## a free-standing (110) film of 12 cation layers cut from anatase (I41/amd) TiO2, bare
PBEsol on r2SCAN+rVV10 geometries results
remark: not checked against measurements; these methods wrongly put other TiO2 phases below rutile
energy with the rutile-structured bulk (P42/mnm) taken as zero: 252.2 meV per cation
E$_{bulk}$(parent crystal) − E$_{bulk}$(rutile, P42/mnm): -63.4 meV per cation